DFT results

MoO2I2* dissociation to MoO2I* + I* on NH/Mo(321) with 12.6 NH species/nm² (simulation cell of 1.11 nm² in the surface plane) was studied in RPBE//rev-vdW-DF2 (remark: it may split as it lands), where its energy barrier for the surface reaction from the adsorbed initial state equals 0.41 eV. Within optB88-vdW//rev-vdW-DF2, 1,3-CHD_ads → cyclo[CH2CHCHCHCHCH]_ads + H_ads on the (100) facet of Rh (chd: 1,3-cyclohexadiene) (remark: the same calculation in rev-vdW-DF2 missed its lab check) is found to have an energy barrier for the surface reaction from the adsorbed initial state of 0.25 eV and an apparent activation energy relative to the gas-phase reactant of -2.33 eV. the reaction Ir(Me-amd)(CO)2* → Ir(Me-amd)(CO)* + CO* on Ir(111) precovered with 5.6 CO per nm² (1.61 nm² cell, Me-amd: N,N'-dimethylacetamidinate) was studied in rev-vdW-DF2 (remark: this method missed its lab check on clean surfaces' barriers; the barrier may be too high, as the path starts above the reactants' lowest state), where its energy barrier for the surface reaction from the adsorbed initial state equals 0.33 eV, its apparent activation energy relative to the gas-phase reactant equals -2.23 eV and its difference in gas-referenced transition-state energy between the covered and clean surfaces (covered − clean) equals 1.09 eV. Within r2SCAN+rVV10//rev-vdW-DF2, the surface reaction CH3OH(ads) → CH3(ads) + OH(ads) on C2H5-covered Ru(10-15) (5.9 C2H5 per nm²) (simulation cell of 1.35 nm² in the surface plane) (remark: the same calculation in rev-vdW-DF2 missed its lab check on clean surfaces' barriers; the layer has a lower arrangement that the search missed; the search may have missed a lower arrangement of the layer) is found to have an energy barrier for the surface reaction from the adsorbed initial state of 1.55 eV and an apparent activation energy relative to the gas-phase reactant of 0.83 eV.